crystal; space group; case; functional; remark; highest zone-center phonon frequency [cm⁻¹]
AlYLu2O6; #148; -; PET-MAD-S 1.6+D3(BJ) (machine-learned potential); without LO-TO splitting; 673
TiSb2Rh9; P-3m1; -; PET-OMAD-S (machine-learned potential); without LO-TO splitting; 232
CaMgS2; P4/mmm; -; DFT-PBEsol; without LO-TO splitting; 320
GaSrAs; #156; -; PET-OMat-S+D3(BJ) (machine-learned potential); without LO-TO splitting; 202
LuBaO6Br; #149; at a pressure of 6 GPa; r2SCAN+D3(BJ)-ATM; without LO-TO splitting; 672
Si5CGe4; #119; -; MACE-MPA-0 (machine-learned potential); without LO-TO splitting; 496
ScAg3As2O8; C2/m; -; DFT-PBEsol; without LO-TO splitting; 819
In2Al5P3Bi4; #160; -; DFT-PBEsol; without LO-TO splitting; 409
SnCuZr2; #123; -; HSE12s; without LO-TO splitting; 248
TlPd7; #139; -; hybrid DFT (HSE06); without LO-TO splitting; 197
InHgCl; #216; -; DFT-PBEsol; without LO-TO splitting; 87
HfYB4; #71; -; SevenNet-0 (machine-learned potential); without LO-TO splitting; 677